Calculated properties

| formula | symmetry | system | method | isotropic ¹³C hyperfine coupling constant [MHz] | ¹³C anisotropic hyperfine parameter b (A∥ = a + 2b) [MHz] | Voronoi atomic spin population ρ [electrons] |
|---|---|---|---|---|---|---|
| 4H-SiC | P63mc | Mg on Si's site next to interstitial F, 4H polytype, charge 0, spin 1/2, on the quasi-cubic site of Si, about Cs symmetry, nucleus: C with 4 Si at 1.86 to 1.89 Å, 2.92 Å from the atom with the most spin, mean of 2 alike | DD-PBE0 on HSE06 geometries | 5.06 | 2.44 | 0.018 |
| cubic diamond (C) | - | germanium–oxygen complex (Ge_C–O_C), charge -1, spin 1/2, about C1 symmetry, nucleus: C with 4 C at 1.53 to 1.55 Å, 2.32 Å from the atom with the most spin | DD-PBE0 on HSE06 geometries | 23.2 | 2.14 | 0.019 |